Simulation summary

According to HISS, a manganese atom occupying a hafnium lattice site (MnHf) in ordered Hf₀.₅Zr₀.₅O₂ [#7] (N↑ − N↓ equivalent to 2 μB at q = +1 and 3 μB at q = 0) (remark: the spin is unsure; may be a broken-symmetry spin state; this method missed its lab check) has a (+/0) defect level above the top of the valence band of 1.43 eV and a (+/0) defect level below the bottom of the conduction band of 5.07 eV.
At the r²SCAN with HSE06 band edges + a hydrogenic model with r²SCAN's band mass level, Al on Zn's site in ZnInGaO4 [R3m] (remark: the host's gap may be too narrow; this method missed its lab check) shows a (+/0) defect level above the top of the valence band of 3.00 eV and a (+/0) defect level below the bottom of the conduction band of 0.03 eV.
At the DD-RSH-CAM level, a silicon atom occupying a sulfur lattice site (SiS) in 3R-moly disulfide [#160] (Wyckoff 3a site, 3-fold coordinated by Mo, mean neighbour distance 2.40 Å) (remark: a lower state may be missing) shows a (0/-) defect level above the top of the valence band of 0.36 eV, a (0/-) defect level below the bottom of the conduction band of 1.02 eV, a (-/2-) defect level above the top of the valence band of 1.00 eV and a (-/2-) defect level below the bottom of the conduction band of 0.38 eV.
According to DD-RSH-CAM, interstitial tungsten (Wᵢ) in cassiterite (tin(IV) oxide) (remark: a lower state may be missing; spin-orbit coupling matters here, and is left out; less sure for a partly filled d or f shell; a charge may not be stable; the host's gap may be too wide; the guest may have taken a host atom's site; this method missed its lab check) has a (5+/4+) defect level above the top of the valence band of 2.14 eV and a (5+/4+) defect level below the bottom of the conduction band of 2.01 eV.
At the HSE level, a silicon atom occupying an oxygen lattice site (SiO) in polar orthorhombic hafnium(IV) oxide [#29] (at the 4a Wyckoff position with 3 Hf + 1 O neighbours, average distance 2.21 Å) (remark: an unsure finite-size correction; the host's gap may be too narrow) shows a (6+/2+) defect level above the top of the valence band of 3.47 eV and a (6+/2+) defect level below the bottom of the conduction band of 2.61 eV.
At the G0W0 from r²SCAN + r²SCAN relaxation energies level, a carbon atom occupying a zirconium lattice site (CZr) in m-zirconium(IV) oxide (remark: a charge may not be stable; the host's gap may be too narrow; not converged with the cell's size; not checked against measurements) shows a (-/2-) defect level above the top of the valence band of 4.77 eV.
At the r²SCAN with HSE06 band edges level, an indium atom occupying a carbon lattice site (InC) in 3C-carborundum (remark: a charge may not be stable; an unsure finite-size correction; this method missed its lab check) shows a (4+/3+) defect level above the top of the valence band of 0.23 eV and a (4+/3+) defect level below the bottom of the conduction band of 2.00 eV.
At the HSE level, a lanthanum atom occupying a gallium lattice site (LaGa) in alpha-gallium mononitride (remark: less sure for a partly filled d or f shell; a charge may not be stable; the host's gap may be too narrow) shows a (+/0) defect level above the top of the valence band of 0.06 eV and a (+/0) defect level below the bottom of the conduction band of 3.15 eV.
According to rev-vdW-DF2, Cr on W's site in free-standing monolayer 2H-WSe2 (remark: its spin or shape changed in this method; such values missed their lab check) has a (0/-) defect level above the top of the valence band of 1.57 eV, a (0/-) defect level below the bottom of the conduction band of 0.03 eV, a vacuum-aligned ε(0/-1) of -3.74 eV, a (-/2-) defect level above the top of the valence band of 2.46 eV, a (-/2-) defect level below the bottom of the conduction band of -0.86 eV and a vacuum-aligned ε(-1/-2) of -2.86 eV.
At the HSE level, a vacancy of Si next to interstitial F in diamond cubic Si [Fd-3m] (in its lowest form at each charge) (remark: the spin is unsure) shows a (0/-) defect level above the top of the valence band of 0.95 eV, a pressure derivative of the (0/-1) level position above the valence-band maximum of 26 meV/GPa and a pressure derivative of the (0/-1) level depth below the conduction-band minimum of -44 meV/GPa.
According to HISS, a titanium atom occupying a silicon lattice site (TiSi) in β-trisilicon tetranitride [#176] (N↑ − N↓ equivalent to 1 μB at q = -1 and 2 μB at q = -2) (remark: this method missed its lab check) has a (-/2-) defect level above the top of the valence band of 5.88 eV and a (-/2-) defect level below the bottom of the conduction band of 0.74 eV.
According to G0W0 from r²SCAN + r²SCAN relaxation energies, Mo on Mg's site in MgAl2O4 spinel [Fd-3m] (remark: less sure for a partly filled d or f shell; an unsure finite-size correction; the host's gap may be too narrow; not converged with the cell's size; not checked against measurements) has a (4+/3+) defect level above the top of the valence band of 1.73 eV.
According to DD-r²SCAN, the silicon-vacancy pair (SiLa–VO) in hexagonal lanthanum sesquioxide (ground-state configuration in each charge state) (remark: its two charges lie on unlike sites or axes; not checked against measurements) has a (2+/+) defect level above the top of the valence band of 4.60 eV, a pressure derivative of the (+2/+1) level position above the valence-band maximum of -3 meV/GPa and a pressure derivative of the (+2/+1) level depth below the conduction-band minimum of 6 meV/GPa.
At the HSE level, substitutional iridium (IrGe) in alpha-germanium (N↑ − N↓ equivalent to 0 μB at q = +1 and 1 μB at q = 0) shows a (+/0) defect level above the top of the valence band of 0.31 eV and a (+/0) defect level below the bottom of the conduction band of 0.48 eV.
According to HSE, the carbon-oxygen pair (C_Al–Oᵢ) in alpha-aluminum(III) oxide [#167] (ground-state configuration in each charge state) (remark: not checked against measurements) has a (+/-) defect level above the top of the valence band of 3.00 eV, a pressure derivative of the (+1/-1) level position above the valence-band maximum of 17 meV/GPa and a pressure derivative of the (+1/-1) level depth below the conduction-band minimum of 34 meV/GPa.
At the rev-vdW-DF2 level, isolated aluminum adatom on an unsupported 2H-MoTe₂ monolayer (remark: a carrier spreads over the cell; such values missed their lab check) shows a (+/0) defect level above the top of the valence band of 0.80 eV, a (+/0) defect level below the bottom of the conduction band of 0.31 eV and a vacuum-aligned ε(+1/0) of -4.28 eV.
According to DD-r²SCAN, a bismuth atom occupying a zinc lattice site (BiZn) in wurtzite zinc monoxide [#186] (ground-state configuration in each charge state) (remark: not checked against measurements) has a (3+/2+) defect level above the top of the valence band of 0.37 eV, a pressure derivative of the (+3/+2) level position above the valence-band maximum of -33 meV/GPa and a pressure derivative of the (+3/+2) level depth below the conduction-band minimum of 49 meV/GPa.
At the G0W0 from r²SCAN + r²SCAN relaxation energies level, a copper atom occupying a barium lattice site (CuBa) in rhombohedral barium metatitanate [#160] (remark: less sure for a partly filled d or f shell; the host's gap is unsure; a doubtful quasiparticle; not converged with the cell's size; not checked against measurements) shows a (0/-) defect level above the top of the valence band of 3.17 eV.
According to HSE, a tellurium atom occupying an oxygen lattice site (TeO) in α-quartz silicon(IV) oxide (spin-polarized, total moment 2 μB at charge state +2 and 1 μB at charge state +1, not the lowest-energy structure but a metastable one at charge state +2) has a (2+/+) defect level above the top of the valence band of 1.75 eV and a (2+/+) defect level below the bottom of the conduction band of 6.08 eV.
According to HSE06 + a hydrogenic model with r²SCAN's band mass, a lithium atom occupying a zinc lattice site (LiZn) in zinc-blende ZnTe (remark: spin-orbit coupling matters here, and is left out; not checked against measurements) has a (0/-) defect level above the top of the valence band of 0.07 eV and a (0/-) defect level below the bottom of the conduction band of 2.25 eV. Measurements on ZnTe (F-43m) find a defect level above the valence band of 60.5 meV (for Li, acceptor).
At the HSE level, the N_O defect in a-In-Ga-Zn-O with a cation ratio of In:Ga:Zn = 1:1:4 (at an O site with original Ga–O bonds of 1.84 and 1.88 Å and Zn–O bonds of 2.02 and 2.25 Å) (remark: a learned potential made the glass; not checked against measurements, and a related check on crystals missed; one site in one model; includes a lasting rearrangement of the glass) shows a (+/-) defect level above the top of the valence band of 1.65 eV.
According to r²SCAN+rVV10 + SOC, adsorbed Pt atom (Pt_ad) on free-standing monolayer 1T-SnS₂ (remark: such values missed their lab check) has a (2+/+) defect level above the top of the valence band of -0.26 eV, a (2+/+) defect level below the bottom of the conduction band of 2.22 eV, a vacuum-aligned ε(+2/+1) of -7.37 eV, a (+/0) defect level above the top of the valence band of 0.77 eV, a (+/0) defect level below the bottom of the conduction band of 1.19 eV and a vacuum-aligned ε(+1/0) of -6.34 eV.
According to r²SCAN+rVV10, S site substituted by CH in free-standing 2D 1T-HfS₂ (remark: such values missed their lab check) has a (2+/+) defect level above the top of the valence band of -0.85 eV, a (2+/+) defect level below the bottom of the conduction band of 2.47 eV, a vacuum-aligned ε(+2/+1) of -7.55 eV, a (+/-) defect level above the top of the valence band of 0.42 eV, a (+/-) defect level below the bottom of the conduction band of 1.20 eV and a vacuum-aligned ε(+1/-1) of -6.28 eV.
At the rev-vdW-DF2 level, a vacancy on an inner site of N in free-standing monolayer WSi2N4 (remark: such values missed their lab check) shows a (-/2-) defect level above the top of the valence band of 2.41 eV, a (-/2-) defect level below the bottom of the conduction band of -0.33 eV and a vacuum-aligned ε(-1/-2) of -2.93 eV.